When Ba3STe2 (P-3m1) is calculated with r²SCAN, the ρ_calc is 4.831 g/cm^3, the mean nearest-neighbor separation is 3.391 angstrom, the unit-cell parameter a is 4.829 angstrom, the c-axis lattice parameter is 11.90 angstrom and the average distance from the Ba site to its 6 nearest neighbors is 3.424 angstrom. When Au2AgIn2Sn (P-4m2) is calculated with r²SCAN, the enthalpy of formation is -0.16 eV per atom. We ran SCAN+rVV10 on La2AgIn3 (P3m1) and found that its enthalpy of formation is -0.70 eV per atom. We ran LDA on CuAl2 (copper dialuminide) (P2_1/m) and found that its DOS within ~0.2 eV of EF is 0.277 states/eV per atom. When InGa3Al2Sb6 (C222) is calculated with r²SCAN (remark: doubtful), the me* is 0.13 m₀. We ran HSE06+D3 on HOF (P212121) (remark: doubtful: two programs disagree under rVV10) and found that its atomic volume is 10.1 A^3/atom. When NiC2N2SeS (Cm) (-1.5% uniaxial strain along [010]) is calculated with LDA, the magnetic moment per atom is 0.29 μB/atom. We ran PBEsol+SOC on AuO2F6 (P-1) (at 4 GPa) and found that its max. atomic spin moment ms is 0.421 Bohr magnetons and its maximum absolute local orbital moment is 0.002 Bohr magnetons. We ran HSE06 on cubic pyrochlore calcium pyrotantalate (under an applied pressure of 7.5 GPa) and found that its calculated energy gap is 3.81 eV. We ran r²SCAN+SOC on Hf2O (Pnnm) and found that its calculated energy gap is 0.00 eV. When FrRbKNaOBr2 (Imm2) is calculated with r²SCAN, the ρ_calc is 3.958 g/cm^3, the mean nearest-neighbor separation is 2.811 angstrom, the unit-cell parameter a is 4.636 angstrom, the unit-cell edge length b is 5.459 angstrom, the c-axis lattice parameter is 18.12 angstrom and the average bond length from K to its 2 closest atoms is 2.730 angstrom. When wolframite-type scandium tantalate (+1.5% (010) biaxial strain) is calculated with HSE06, the atomic volume is 11.8 A^3/atom. We ran HISS+SOC on Heusler ZrNi2Ga (Fm-3m) and found that its calculated energy gap is 0.00 eV. Experimentally, ZrNi2Ga (Fm-3m) has a band gap of 0 eV (L2_1 Heusler, a metal, no gap). We ran MACE-MPA-0+D3(BJ) (machine-learned potential) on InGa2TeSe2 (P3m1) and found that its elastic stiffness c44 is 11.88 GPa and its Voigt-Reuss-Hill Poisson ratio ν_VRH is 0.253. We ran r²SCAN on Sc3Zn2Ga (P-3m1) (-0.8% (0001) biaxial strain) and found that its unit-cell parameter a is 4.673 angstrom, its c-axis lattice parameter is 5.794 angstrom, its ρ_calc is 5.082 g/cm^3, its mean nearest-neighbor separation is 2.835 angstrom, its minimum distance from Zn to its nearest neighbors is 2.826 angstrom and its d_max from Zn to its first coordination shell is 3.366 angstrom. When RbCdIrH6 (F-43m) is calculated with N12, the atomic volume is 11.5 A^3/atom. We ran r²SCAN on Pt2NiRu5 (I4/mmm) (lattice fixed to that of Co2NiRu5) and found that its DOS within ~0.2 eV of EF is 1.098 states/eV per atom. We ran PET-OMat-S+D3(BJ) (machine-learned potential) on BaMgPH (P63mc) (remark: without LO-TO splitting) and found that its highest phonon wavenumber at q = 0 (without LO–TO splitting) is 1141 cm^-1. When In2TeSe (Cm) (+3% uniaxial strain along [010]) is calculated with LDA, the calculated min. direct gap is 0.631 eV. We ran HSE06 on Sr2AlGeP (P2_1/m) and found that its calculated min. direct gap is 0.348 eV. When ZnHg3Se4 (Cm) is calculated with PBEsol, the enthalpy of formation is -0.30 eV per atom. We ran PBEsol+DMFT on RhPSe (P2_13) and found that its max. long-lived d moment (PM state) is 0.032 Bohr magnetons and its largest instantaneous d-shell magnetic moment is 1.178 Bohr magnetons. When Al2BP3 (Imm2) (+2.25% biaxial (001) strain at constant perpendicular cell length) is calculated with SOGGA11, the calculated min. direct gap is 0.752 eV. When Au (gold) (R-3m) is calculated with PBEsol, the ρλ along the c-axis is 8.989 10⁻¹⁶ Ω m². We ran HSE06+D3(BJ) on Zr3S2 (I4/mmm) and found that its atomic volume is 18.2 A^3/atom. When LiCu3TiTe4 (P-43m) is calculated with WC (remark: without LO-TO splitting), the highest phonon wavenumber at q = 0 (without LO–TO splitting) is 345 cm^-1. When CaMgSe2 (R3m) is calculated with PBEsol, the atomic volume is 22.8 A^3/atom. When LuZrN2 (R-3m) is calculated with r²SCAN, the DOS within ~0.2 eV of EF is 0.233 states/eV per atom, the ⟨vF⟩ is 8.360 10⁵ m/s, the orientationally averaged unscreened plasma frequency is 6.382 eV, the ħω_p,ab is 6.461 eV, the intraband plasma energy for polarisation parallel to the c axis is 6.220 eV and the direction-averaged ρλ is 11.18 10⁻¹⁶ Ω m². When CaRhCoP2 (I-4m2) is calculated with r²SCAN, the magnetic moment per atom is 0.24 μB/atom. We ran PET-OMat-S (machine-learned potential) on W3VC4 (P-6m2) and found that its atomic volume is 10.3 A^3/atom. We ran HSE06 on SnSe2O6 (P21/c) (-2.4% biaxial strain in the (100) plane) (remark: without LO-TO splitting) and found that its highest phonon wavenumber at q = 0 (without LO–TO splitting) is 929 cm^-1. When CsScCdI6 (P312) is calculated with PET-MAD-S 1.6 (machine-learned potential), the bulk modulus is 12 GPa.